PBEsol ΔSCF on r2SCAN+rVV10 geometries predicts that a Cl atom (bonded to Si, and to Mg of the surface; Cl-Si 2.27 Å, Cl-surface Mg 2.55 Å; one of 2 alike) of intact adsorbed Si2Cl6 on clean (100) surface of MgO (surface coverage 0.71 nm⁻²) (remark: its lab check passed, but had no case like this; a bond of the surface opens) has an EB(Cl 2p3/2) (adsorbate-free surface E_vac = 0, calibrated to one experimental line) of 203.36 eV.
HSE06 predicts that a tantalum-on-silicon substitution (Ta_Si) in zinc-blende Si₀.₅Ge₀.₅ (ordered compound, not a random alloy, M_tot(q = +1) = 0 μB, M_tot(q = 0) = 1 μB, q = +1 in a local, not global, energy minimum) (remark: such energies were too low in their lab check) has a vertical optical emission energy, conduction band to defect, charge +1 before capture of 0.96 eV, a vertical optical transition energy for electron ionization at q = 0 of 1.03 eV, a vertical emission energy for recombination of a valence band hole with the defect in charge state 0 of 0.07 eV and a vertical valence-band-to-defect transition energy, initial charge +1 of 0.13 eV.
transition-state theory on r2SCAN+rVV10 gives one CO molecule in B/P co-doped amorphous silica (3 B and 2 P per 14 Si, Si₂₈B₆P₄O₇₅ supercell) (bottleneck in one cell, ring of 7 Si + 1 B + 2 P + 10 O, center 2.2 Å from the closest atom of the pristine glass, closest contact d(C–O) = 2.55 Å) (remark: not checked against measurements; the glass is a bond-switching model; uncertain by an order of magnitude or more; a real film may be far more permeable) a log10 of that cell's dilute-gas permeability in mol/(m s Pa) at 25 °C of -38.2, a log10 of that cell's dilute-gas permeability in mol/(m s Pa) at 200 °C of -29.8, a log10 of that cell's dilute-gas permeability in mol/(m s Pa) at 400 °C of -25.4 and a log10 of that cell's dilute-gas permeability in mol/(m s Pa) at 900 °C of -21.0.
r2SCAN+rVV10//rev-vdW-DF2 gives the reaction Si(CH3)2(OC(CF3)(CHC(CF3)(O)))* → Si(CH3)(OC(CF3)(CHC(CF3)(O)))* + CH3* on Ru(0001) (remark: the same calculation in rev-vdW-DF2 missed its lab check) an activation energy (Ea) relative to the adsorbed reactant state of 0.24 eV.
HSE06 gives Al on Si's site in Si2N2O [Cmc21] (charge 0, spin 1/2, about C1 symmetry, nucleus: N with 2 Si at 1.76 Å and 1 Al at 1.93 Å, with the most spin) a ¹⁴N isotropic hyperfine coupling constant of 24.7 MHz, a dipolar hyperfine coupling T of ¹⁴N (A∥ = A_iso + 2T) of 36.8 MHz, a ¹⁴N nuclear quadrupole coupling constant of 4.65 MHz, an EFG asymmetry parameter η of 0.40, a Voronoi spin population of the atom of 0.781 electrons and a l = 0 projected spin population in the atom's PAW sphere of 0.019 electrons.
r²SCAN predicts that a rhenium-on-silicon substitution (Re_Si) in beta-Si₃N₄ [P6₃/m, no. 176] (spin-polarized, total moment 0 μB at charge state -1 and 1 μB at charge state -2, not the lowest-energy structure but a metastable one at charge state -2) (remark: one charge is never the lowest (negative U); such values missed their lab check) has an energy released on relaxing charge state -1 from the equilibrium geometry of charge state -2 to its own of 0.99 eV, a Huang–Rhys factor in charge state -1, starting from the geometry of charge state -2 of 36, an effective vibrational quantum ħΩ at charge -1 along the generalized coordinate Q between charge states -1 and -2 of 23 meV, an energy released on relaxing charge state -2 from the equilibrium geometry of charge state -1 to its own of 0.75 eV, a Huang–Rhys factor in charge state -2, starting from the geometry of charge state -1 of 27 and an effective vibrational quantum ħΩ at charge -2 along the generalized coordinate Q between charge states -1 and -2 of 21 meV.
PBEsol on HSE06 geometries gives Ge on Al's site in α-Al2O3 [R-3c] (charge -2, spin 1/2, about C3 symmetry, nucleus: O with 3 Al at 1.80 to 1.88 Å and 1 Ge at 2.05 Å, 2.05 Å from the atom with the most spin, mean of 3 alike) (remark: this charge is never the stable one) an isotropic hyperfine parameter a for ¹⁷O of 6.35 MHz, a ¹⁷O dipolar hyperfine coupling T (A∥ = a_iso + 2T) of -3.34 MHz, a ¹⁷O CQ of -2.22 MHz and a Voronoi spin population of the atom of 0.025 electrons.
LAK on r2SCAN geometries gives an O atom (bonded to 2 In and 2 Zn; 3.57 Å from the defect) at an O vacancy holding one H (charge -1; as H on metal; the missing O was bonded to 1 In, 1 Ga and 2 Zn; nearest metals In at 1.4 Å, In at 2.1 Å, In at 2.1 Å, Zn at 3.0 Å and Ga at 3.4 Å) in amorphous indium gallium zinc oxide with an atomic ratio of In:Ga:Zn = 4:2:3 (remark: such values missed their lab check; a learned potential made the glass; metals trap two of the electrons, and in HSE06 such forms are almost never as stable as charge +1) a nuclear quadrupole coupling constant C_Q of ¹⁷O of -3.01 MHz.
DD-PBE0 gives Cl_O in amorphous In-Ga-Zn-O (In:Ga:Zn = 3:2:1) (at the oxygen site bound to gallium at 1.88 and 1.89 Å and to indium at 2.25 and 2.29 Å prior to defect formation) (remark: a learned potential made the glass; not checked against measurements; one site in one model) a (1−/1+) thermodynamic transition level below the conduction band edge of 0.12 eV.
HSE06 on r2SCAN geometries predicts that an O atom (neighbours Ga at 1.86 Å (which has 4 O), Zn at 2.03 Å (5 O), In at 2.20 Å (6 O), In at 2.31 Å (6 O); 3.73 Å from the defect) at an O vacancy holding one H (charge +1; as H on metal; the missing O was bonded to 1 In, 2 Ga and 1 Zn; nearest metals Zn at 2.0 Å, Ga at 2.2 Å, In at 2.3 Å, Zn at 3.3 Å and Ga at 3.4 Å) in amorphous InGaZnO₄ (remark: such values missed their lab check; a learned potential made the glass; includes a lasting rearrangement of the glass) has a nuclear quadrupole coupling constant C_Q of ¹⁷O of -3.74 MHz and an EFG asymmetry parameter η of 0.72.
RPBE predicts that interstitial oxygen (Oᵢ) in AuAl [P2₁/m, no. 11] (β = 92°) (remark: not checked against measurements; a host atom left its site as it relaxed) has a relative formation energy of O (most stable site = 0) under extreme Au-rich conditions, at which a native defect forms at no energy cost of 0.51 eV, a relative formation energy of O (most stable site = 0) under extreme Al-rich conditions, at which a native defect forms at no energy cost of 1.38 eV and a formation energy above that of the most favorable O site, for chemical potentials at the middle of their allowed range of 0.95 eV.
HSE06 predicts that H_i defect in amorphous In-Ga-Zn oxide, cation ratio In:Ga:Zn = 10:1:1 (mean over 3 sites with 1 In around the site, Fermi level at the conduction band minimum, against ½H2) (remark: a learned potential made the glass; not checked against measurements) has an energy of formation at charge -1, taking only the hydride form for charge -1 of 1.07 eV.
optB88-vdW//rev-vdW-DF2 gives Nb3B2 [P4/mbm] (remark: not checked against measurements) a ΔEf of -0.63 eV atom⁻¹.
r2SCAN+rVV10 gives a lone Ir adatom on 1.5% biaxially compressed Co(0001) (remark: this method missed its lab check on metal adatoms) a ΔE_ads from the free atom (negative = exothermic) of -5.776 eV.
r2SCAN-D4//ωB97X-D3(BJ) predicts that the gas-phase dissociative ionization e⁻ + ZrCp(NH2)2 → ZrCp(NH2) + NH2⁺ + 2 e⁻ (remark: not checked against measurements) has a reaction threshold energy from thermochemistry at 0 K of 15.22 eV.
HSE06 predicts that H_i defect in amorphous In-Ga-Zn oxide, cation ratio In:Ga:Zn = 1:3:2 (site-averaged (4 sites) with 1 Ga + 1 Zn in the surrounding shell) (remark: a learned potential made the glass; not checked against measurements; in r2SCAN it would probably ionise first at some sites; a larger cell would probably lower r2SCAN's barrier at some sites) has an easiest single-hop barrier for conversion of metal-bound hydrogen to hydroxyl, charge state -1 of 1.35 eV.
DD-RSH-CAM predicts that a lead-on-tungsten substitution (Pb_W) in 2H-WS₂ (remark: a lower state may be missing) has a highest stable charge q of 0.00 e.
rev-vdW-DF2 on r2SCAN+rVV10 geometries gives the reaction Si-C + NH3 → Si-NH2 + H-C of one molecule with one Si-C bond in SiBCN (amorphous, 8 at% H, model formula Si₂₈B₂₄N₅₄C₈H₁₀) (arithmetic mean across 3 typical bonds) (remark: barely checked against measurements; the glass is a bond-switching model; this glass's gap and easiest reactions may be those of defects; probably about 0.2 eV too low, to judge by coupled cluster on molecules; many such bonds gave no path; at some sites the attacked bond doesn't fully break; the search may have missed a lower form; at some sites a higher saddle may lie on the way; at some sites the H passes by way of another atom) an E(TS) − E(free molecule) − E(empty glass) of 4.87 eV.
PBE0-D3(BJ)//ωB97X-D3(BJ) predicts that the gas-phase dissociation MoCl(OMe) → MoCl + OCH3 (remark: not checked against measurements) has a bond dissociation energy (BDE) at 0 K of 3.41 eV.
HSE06+rVV10 on r2SCAN+rVV10 geometries predicts that one Ta atom on free-standing monolayer InSe with one Se vacancy in the upper face (remark: the same calculation in r2SCAN+rVV10 missed its lab check; a lower state that displaces an atom of the sheet isn't counted) has an E_ads at the most favorable site, referenced to the isolated atom, positive for binding of 5.10 eV and an energy of the lowest-energy site referenced to the adatom on the pristine sheet of -0.75 eV.
LAK on r2SCAN geometries predicts that an O atom (bonded to 1 In and 3 Zn; 3.04 Å from the defect) at an O vacancy (charge 0; the missing O was bonded to 1 In and 3 Zn; nearest metals In at 1.5 Å, Zn at 1.8 Å, Zn at 1.9 Å, Zn at 2.6 Å and Zn at 3.0 Å) in amorphous In-Ga-Zn oxide (In:Ga:Zn = 5:1:6) (remark: such values missed their lab check; a learned potential made the glass) has a nuclear quadrupole coupling constant C_Q of ¹⁷O of -3.34 MHz.
r2SCAN-D4/SMD//B3LYP-D4 with no outer waters gives the aqueous conversion of [Hf(C3H2O4)(OH)4]²⁻ (octahedral, singlet, ligand bound by 2 carboxyl O) to [Hf(C3H2O4)(OH)4(H2O)]²⁻ (octahedral, singlet, ligand bound by 1 carboxyl O) (balanced by liquid water; ligand, in any protonation state: malonate) (remark: not checked against measurements) a standard Gibbs energy difference (products − reactants) at 25 °C of 28.3 kJ mol⁻¹.
HSE06-D3(BJ)//r2SCAN+rVV10 gives the reaction O-Zr(NMe2)3* → O-Zr(NMe2)(NMeCH2)* + HNMe2 (hydrogen transfer between ligands; following O-H* + Zr(NMe2)4 → O-Zr(NMe2)3* + HNMe2; the grafted Zr is bonded to two O of the surface) on hydroxylated (1̄11) surface of monoclinic ZrO₂, bearing 4.5 bridging OH groups per square nanometre (periodic surface cell, 1.33 nm²) (remark: not checked against measurements) a net reaction energy to the desorbed, separated products of 2.15 eV, a best-site reaction energy, products separated of 1.98 eV, a ΔE_rxn (adsorbed products, before desorption) of 0.94 eV and a product desorption energy of 1.21 eV.
RPBE-D3//r2SCAN+rVV10 predicts that Mo(NtBu)2(NMe2)2 adsorbed on amorphous SiO2 with 4.1 Si-CH3 per nm² (intact molecule, surface coverage 0.34 nm^-2) (remark: not checked against measurements; one small patch, and a learned potential made the glass) has an adsorption energy, defined as E(adsorbate/surface) − E(surface) − E(free adsorbate) of -0.93 eV.
HSE06 on r2SCAN geometries gives an O atom (bonded to 3 Ga; to 1 In and 2 Ga without the defect; 1.75 Å from the defect) at an O vacancy (charge +2; the missing O was bonded to 1 In and 2 Ga; nearest metals Ga at 1.7 Å, Ga at 2.1 Å, In at 2.8 Å, Zn at 3.0 Å and Ga at 3.4 Å) in amorphous indium gallium zinc oxide with an atomic ratio of In:Ga:Zn = 1:4:1 (remark: such values missed their lab check; a learned potential made the glass) a nuclear quadrupole coupling constant C_Q of ¹⁷O of 5.17 MHz.
HSE06 gives La migration by the interstitial mechanism in zinc-blende GaAs [F-43m] (path: the lowest for long-range travel, charge +3) (remark: the same calculation in r2SCAN missed its lab check) a migration volume (positive if pressure raises the barrier) of 4.8 Å³, a minimum ∂Em/∂ε_biax over orientations, (001) plane, tensile strain positive of -53 meV/%, a rate of change of the diffusion barrier with equibiaxial tensile strain in the (001) plane, highest value over orientations of 31 meV/%, a minimum strain derivative of the migration barrier over orientations, uniaxial stress along [110] (tensile strain positive) of -33 meV/% and a highest change in migration barrier per unit tensile strain over all orientations, uniaxial stress along [110] of 63 meV/%.
r²SCAN gives a free-standing 0.62 nm diameter [001] nanowire of RhSi [Pnma] (14 atoms per repeat, as Rh7Si7, 300 K, current along the wire) (remark: not checked against measurements) a ballistic Landauer conductance at μ − EF = -0.2 eV of 0.771 G₀, a ballistic Landauer conductance at μ − EF = -0.1 eV of 1.01 G₀, a ballistic Landauer conductance at μ − EF = +0.1 eV of 1.34 G₀ and a ballistic Landauer conductance at μ − EF = +0.2 eV of 1.16 G₀.
ωB97M-V//PBE0-D3(BJ) predicts that gaseous SbCl has a ground-state spin multiplicity, M = 2S + 1 of 3.
ωB97M-V//ωB97X-D3(BJ) gives gaseous NiCl(OH) (name: chloro(hydroxo)nickel) a cation relaxation energy (E_relaxed − E_neutral geometry) of -0.05 eV and an anion energy change on optimisation from the neutral molecule's geometry of -0.22 eV.
r2SCAN+rVV10//rev-vdW-DF2 gives Al(CH₃)₂(a) → Al(CH₃)(a) + CH₃(a) on the molybdenum (321) surface (remark: this method puts whole depositions too far uphill) a surface reaction energy ΔE, each adsorbate in its own cell of -0.79 eV.
r2SCAN+rVV10 predicts that Y-substituted polar orthorhombic Hf₀.₅Zr₀.₅O₂ with Y on 6.25% of cation sites and 1.56% of the O sites vacant to compensate it ((111) thin film, in-plane biaxial strain -1%, one Hf₁₅Zr₁₅Y₂O₆₃ quasirandom supercell, homogeneous ferroelectric switching with the path passing through the tetragonal polymorph) (remark: this method missed its lab check; probably an upper bound; real films switch at far lower fields) has an Ec (intrinsic, max. path slope, forward) of 9.9 MV/cm and an intrinsic coercive field for backward switching, from the steepest slope of the energy path of 9.0 MV/cm.
r2SCAN+rVV10 gives the reaction Hf(NMe2)4 → C8H23HfN4* + H* (by C-H scission; Hf(NMe2)4 = tetrakis(dimethylamido)hafnium) at a full inhibitor layer of butanoic acid (bound by nPrCOOH → C4H7O* + O* + ½ H2; 4.0 per nm²), less one molecule per cell, on clean (110) surface of tungsten (simulation cell cross-section 1.48 nm²) a reacting C–H bond distance at the saddle point of 1.69 angstrom, a reacting H–W bond distance at the saddle point of 1.98 angstrom and a reacting C–W bond distance at the saddle point of 3.31 angstrom.